Q: What does harmonic transition-state theory on r2SCAN+rVV10//rev-vdW-DF2 give for the surface reaction between Al(CH3)3Cl* and MoO2Cl* giving Al(CH3)2Cl* and MoO2(CH3)Cl* on molybdenum (111) (remark: the same calculation in rev-vdW-DF2 missed its lab check on barriers; close to its periodic image, so may depend on the cell's size; the barrier may be far too high, as the path may not begin at the reactant's lowest pose; only an estimate, as no saddle converged; further bonds break past the saddle)?
A: The log10 of the forward rate constant in s⁻¹ (200 °C, per site at unit coverages) is 2.3, the log10 of the forward rate constant in s⁻¹ (300 °C, per site at unit coverages) is 4.1, the log10 of the forward rate constant in s⁻¹ (400 °C, per site at unit coverages) is 5.5 and the log10 of the backward rate constant in s⁻¹ (300 °C, per site at unit coverages) is -7.2.

Task: estimate the r2SCAN result for hydrogen interstitial in a-InGaZnO4 (charge state +1, OH group bound to Ga (1.89 Å) and Zn (2.01 Å) through O, H···O distance to the next O 2.13 Å) (remark: a learned potential made the glass; this method's wavenumbers just missed their lab check).
Answer: harmonic O-H stretch wavenumber 3640 cm-1, O-H bond length 0.971 Å and Bader charge of H 0.58 e

Q: What does r2SCAN-D4//ωB97X-D3(BJ) give for gaseous MoCl3(OtBu) (name: (tert-butoxo)trichloromolybdenum) (remark: the singlet is spin-contaminated, so the true gap is probably about twice this)?
A: The electronic energy of the singlet relative to the triplet is 0.39 eV.

Q: What does HSE06 ΔSCF on r2SCAN+rVV10 geometries give for a C atom (in a molecule with no bond to the surface; bonded to 3 H and Si; one of 6 alike) of intact adsorbed SiMe3(NHSiMe3) on am-SiO2 with a surface OH concentration of 4.1 per nm² (surface concentration Γ = 0.69 nm⁻²) (remark: not checked against measurements; one small patch, and a learned potential made the glass; the surface is metastable, as it has a lower form)?
A: The core-level C 1s binding-energy shift (relative to C bonded to 3 H and Si in gaseous SiMe3(NHSiMe3)) is -0.29 eV.

Task: estimate the r2SCAN + harmonic transition-state theory result for migration of the F interstitial in hafnium(III) nitride (Fm-3m) (P_F2 = 1 bar, hypothetical dilute solution with compound formation suppressed) (remark: not checked against measurements).
Answer: log10 of the permeability in atoms/(m s) (100 °C) -8.5, log10 of the permeability in atoms/(m s) (400 °C) 3.3 and log10 of the permeability in atoms/(m s) (800 °C) 8.8

Task: estimate the HSE06 result for the V_{Ti} defect in rutile titanium(IV) oxide (q = -1, S = 1/2, approximately C1 symmetry) (remark: this charge is never the stable one; the state is in doubt).
Answer: net spin on all the O atoms 1.00 electrons and net spin on all the Ti atoms 0.00 electrons

Q: What does LC-ωPBE give for an unsaturated bond on a Ga atom bonded to three N atoms, close to the interface of Si3N4 on the polar faces of Al0.25Ga0.75N (0.6 Å into the Al0.25Ga0.75N from interface 1, the metal face, (0001), of Al0.25Ga0.75N against Si3N4, total charge 0, reaction: Ga• + H2 → Ga-H + H) (remark: one path at one site in one model; the released atom ends up bonded, not free; an end point may not be fully relaxed; the path dips below its start; not checked against measurements)?
A: The energy of the initial state relative to the neutral dangling bond alone and H2 in the gas is 0.80 eV.

Q: What does rev-vdW-DF2 give for an ordered monolayer of the carboxylic acid C13H10O2 (R-COOH → RCOO* + ½ H2, R = biphenyl-4-yl) on bare W(110) surface (1-molecule cell, 3.54 molecules/nm²) (remark: this kind of calculation missed its lab check; such tilts were far too large; a carboxylate has bent over, and binds through its carbon too)?
A: The tilt of the tails from the surface normal is 39 degrees.

Q: What does LAK on r2SCAN geometries give for an In atom (neighbours O at 2.04, 2.04, 2.05 and 2.07 Å; nearest metal Zn at 3.21 Å; 3.02 Å from the defect) at an O vacancy (charge +1; the missing O was bonded to 2 In and 1 Ga; nearest metals In at 2.3 Å, In at 2.4 Å, Ga at 2.9 Å, In at 3.0 Å and Zn at 3.4 Å) in amorphous InGaZnO_x (In/Ga/Zn molar ratio 2/3/1) (remark: not checked against measurements; a learned potential made the glass; it may ionize in a larger cell; the isotropic part lacks core polarization; this form is never the stable one in HSE06)?
A: The isotropic ¹¹⁵In hyperfine coupling is 143 MHz, the principal ¹¹⁵In hyperfine value (smallest in size) is 141 MHz, the principal ¹¹⁵In hyperfine value (middle in size) is 142 MHz and the principal ¹¹⁵In hyperfine value (largest in size) is 145 MHz.

Q: What does RPBE on rescaled r2SCAN geometries give for a free-standing 1.29 nm thick (100) film of NiAl (Pm-3m) (9 atomic layers, both faces Al-terminated, with 6.1 Cl atoms/nm² adsorbed in an ordered layer on the top face) (remark: this method missed its lab check on elements' work functions)?
A: The work function (mean of the top and bottom faces) is 4.19 eV.

Task: estimate the r2SCAN result for polar o-ZrO2 (Pca2_1) with a cation sublattice that is 12.5% Mo and 6.25% vacant, the vacancies compensating the Mo (cell and ions relaxed to zero stress, single Zr26Mo4O64 SQS cell, single-domain state, 1 along the long axis, 3 along P measured from the fluorite phase) (remark: not checked against measurements; functionals disagree widely).
Answer: piezoelectric constant d33,f of a clamped film (along c) -3.79 pm/V

Q: What does harmonic transition-state theory on RPBE//rev-vdW-DF2 give for the decomposition step of surface-bound cyclic CCCH2CH2CHCHCH2CH2 to cyclic CCCH2CH2CHCHCH2CH plus adsorbed H on Ru(0001)?
A: The log10 of the forward rate constant in s⁻¹ (200 °C) is 9.1, the log10 of the forward rate constant in s⁻¹ (300 °C) is 9.8, the log10 of the forward rate constant in s⁻¹ (400 °C) is 10.3 and the log10 of the backward rate constant in s⁻¹ (300 °C, per site at unit coverages) is 7.5.

Q: What does PBE0-D3(BJ)//ωB97X-D3(BJ) give for electron ionization of gaseous C2F5Cl with neutral loss of CF2Cl to leave CF3⁺ and 2 free electrons (parent molecule: chloropentafluoroethane)?
A: The thermochemical threshold energy at 0 K is 12.78 eV.

Q: What does LDA on r2SCAN+rVV10 geometries give for a free-standing (011) film of 12 cation layers cut from polar orthorhombic (Pca21) Hf0.5Zr0.5O2 (polar axis c, Hf and Zr in alternate planes, bare, faces named by its polarization as cut) (remark: not checked against measurements; the film left that phase as it relaxed, and what it became depends on the search)?
A: The excess energy per surface area (mean of both faces, relative to the crystal) is 1.657 J/m², the energy relative to the bulk monoclinic (P21/c) phase is 366.3 meV per cation and the vacuum level at the polarization's positive face minus that at its negative face is 0.00 eV.

Task: estimate the r2SCAN+rVV10 result for the reaction Si-H* + PCl3 → Si-Cl* + PHCl2 on Si(100)-2×1:H, with a single H on every dimer atom (1.18 nm² of surface per supercell) (remark: this method missed its lab check on barriers).
Answer: activation barrier (from the adsorbed state) 1.25 eV and transition-state energy (relative to the separated reactants) 0.93 eV

Task: estimate the ωB97M-V//ωB97X-D3(BJ) result for the gas-phase dissociation SiMe(SiH3)⁻ → Si(SiH3) + CH3⁻ (remark: not checked against measurements).
Answer: dissociation energy at 0 K 4.27 eV

Q: What does PBEsol on HSE06 geometries give for the Al_{Si} defect in beta-trisilicon tetranitride (charge 0, spin 1/2, about Cs symmetry, nucleus: Si with 4 N at 1.72 to 1.77 Å, 1.77 Å from the atom with the most spin, mean of 2 alike) (remark: the isotropic part lacks core polarization)?
A: The isotropic ²⁹Si hyperfine coupling a is 15.7 MHz and the axial ²⁹Si hyperfine coupling b (A∥ = a + 2b) is 0.22 MHz.

Task: estimate the RPBE//rev-vdW-DF2 result for the reaction SiIN(C(CH3)(NCH(CH3)2))(CH(CH3)2)* → SiN(C(CH3)(NCH(CH3)2))(CH(CH3)2)* + I* on Co/Si-terminated CoSi(100) (remark: not checked against measurements).
Answer: reaction energy (each species adsorbed separately) -0.22 eV

Task: estimate the PBEsol result for a 4-atom Pd cluster on the bare α-Al2O3(0001) surface (adsorption only, no surface reaction) (remark: the same calculation in r2SCAN+rVV10 missed its lab check; the flat form isn't level).
Answer: energy of the heaped or upright form less the flat-lying form 0.48 eV

Q: What does r2SCAN give for wurtzite AlN with Er on 16.7% of the cation sites (stress-free, one quasi-random Al40Er8N48 cell, single domain) (remark: not checked against measurements)?
A: The elastic constant C11 is 323 GPa, the elastic constant C12 is 137 GPa, the elastic constant C13 is 118 GPa, the elastic constant C33 is 292 GPa and the elastic constant C44 is 99 GPa.

Q: What does r2SCAN give for tungsten silicide (I4/mmm) (C11b-type structure, uniaxially strained normal to (110), without Poisson contraction) (remark: past the first instability in r2SCAN)?
A: The stiffness of the softest long-wavelength acoustic wave (at 12% tensile strain) is 91.0 GPa and the stiffness of the softest long-wavelength acoustic wave (at 18% tensile strain) is -50.5 GPa.

Task: estimate the r2SCAN result for S on O's site next to interstitial H in wurtzite ZnO (P63mc) (charge +1) (remark: such values missed their lab check).
Answer: initial-state O 1s binding-energy shift from the perfect crystal (one atom 2.1 Å from the defect's centre) 1.52 eV, initial-state O 1s binding-energy shift from the perfect crystal (mean over 2 atoms 3.0 Å from the defect's centre, the lower in value of 2 sorts there) 0.38 eV, initial-state O 1s binding-energy shift from the perfect crystal (mean over 2 atoms 3.0 Å from the defect's centre, the higher in value of 2 sorts there) 0.58 eV, initial-state O 1s binding-energy shift from the perfect crystal (one atom 3.7 Å from the defect's centre, the lower in value of 2 sorts there) 0.41 eV and initial-state O 1s binding-energy shift from the perfect crystal (one atom 3.7 Å from the defect's centre, the higher in value of 2 sorts there) 0.64 eV

Q: What does ωB97X-D3(BJ) give for gaseous EtCOOH⁺ (doublet, cation of: propionic acid)?
A: The zero-point energy is 2.424 eV.

Q: What does PBEsol give for Ca-substituted m-phase Hf0.5Zr0.5O2 (P21/c) with a Ca cation fraction of 3.12% and a compensating O-vacancy fraction of 1.56% (epitaxial constraint: polar phase (111), biaxial strain +3%, orientation of lowest energy for this phase, 1 SQS, Zr16Hf15CaO63) (remark: not checked against measurements)?
A: The mean static permittivity (at fixed strain) is 20.7, the static permittivity normal to the film (at fixed strain, with its long axis at about 55° to the film's normal, its twofold axis at about 55° to the film's normal and the normal within its obtuse angle) is 21.1, the mean optical permittivity is 5.20, the lowest principal static permittivity (at fixed strain) is 16.8, the middle principal static permittivity (at fixed strain) is 21.8 and the highest principal static permittivity (at fixed strain) is 23.3.

Q: What does PBEsol on rescaled r2SCAN geometries give for a free-standing 0.71 nm thick (110) film of CuAl2 (I4/mcm) (7 atomic layers, both faces Al-terminated and cut 0.77 Å above the next Cu layer, 300 K, current along [1-1-1]) (remark: not checked against measurements)?
A: The ballistic conductance per width (Fermi level shifted by -0.2 eV) is 10.3 G₀/nm, the ballistic conductance per width (Fermi level shifted by -0.1 eV) is 10.1 G₀/nm, the ballistic conductance per width (Fermi level shifted by +0.1 eV) is 9.74 G₀/nm and the ballistic conductance per width (Fermi level shifted by +0.2 eV) is 9.44 G₀/nm.

Q: What does ωB97M-V//r2SCAN+rVV10 give for the reaction H* → H(g) (desorption of a radical) at a surface Si atom at a step's edge on step-and-terrace 4H-SiC(000-1) surface, H-covered, with a step height of one bilayer (slab model with a 2.62 nm² lateral cell) (remark: not checked against measurements)?
A: The desorption energy is 4.17 eV.

Q: What does transition-state theory on rev-vdW-DF2//r2SCAN+rVV10 give for (diethylamino)trimethylsilane adsorbed on bare TiN(100) (1.16 nm² cell, gas at 10 Pa) (remark: not checked against measurements)?
A: The log10 of the equilibrium fractional coverage by the intact molecule, ignoring reactions (250 °C) is -8.4.

Q: What does LDA give for perovskite-phase SrZrO3 (single-domain (110) film, -2% biaxial epitaxial strain, Pnma, apc ≤ bpc, at 0 K and constant strain) (remark: not checked against measurements)?
A: The permittivity between fields of ±1 MV/cm (normal to the film) is 31.8, the polarization induced by 1 MV/cm (normal to the film) is 2.72 μC/cm² and the energy density stored at 1 MV/cm (normal to the film) is 1.37 J/cm³.

Q: What does CCSD(T)//PBE0-D3(BJ) give for the gas-phase reaction SiEt(OMe)3 → SiEt(OMe)2 + OMe (remark: not checked against measurements)?
A: The bond dissociation enthalpy at 298 K is 515.7 kJ/mol.

Task: estimate the PBE0-D3(BJ) result for the gas-phase reaction TiCl3(hfac) → TiCl3 + hfac (hfac: hexafluoroacetylacetonato).
Answer: shortest Ti-O distance to the leaving ligand in the reactant 1.946 Å, longest Ti-O distance to the leaving ligand in the reactant 2.076 Å, total Wiberg-Mayer bond order to the leaving ligand 0.95, Bader charge on the leaving ligand in the reactant -0.63 e and electronic dissociation energy to unrelaxed fragments 465 kJ/mol

Task: estimate the r2SCAN+rVV10//rev-vdW-DF2 result for AlH2(Me-amd) adsorbed on the Ir(111) surface (Me-amd: N,N'-dimethylacetamidinate) (remark: the same calculation in rev-vdW-DF2 missed its lab check; a bond is so stretched that an adsorbate may be little more than its pieces).
Answer: adsorption energy (negative if bound) -4.81 eV and formation energy (against Al(s), CH4(g), NH3(g) and H2(g)) -0.05 eV

Task: estimate the r2SCAN-D4/SMD//B3LYP-D4 with no outer waters result for the aqueous conversion of [SnCl2(H2O)2] (seesaw, singlet) to [SnCl2(H2O)] (trigonal pyramidal, singlet) (reaction balanced with liquid water) (remark: not checked against measurements).
Answer: standard Gibbs energy change at 25 °C -1.3 kJ/mol